Simulation summary

an O vacancy with added F near the interface of amorphous La2O3 on amorphous SiO2, 3.1 Å into the amorphous La2O3 from interface 1 / HSE (remark: one site in one model; a lower electronic state wasn't relaxed; not checked against measurements) / binding energy (positive if bound) relative to interstitial F 5.2 Å into the amorphous La2O3 (Fermi level at the CBM of amorphous La2O3) -0.38 eV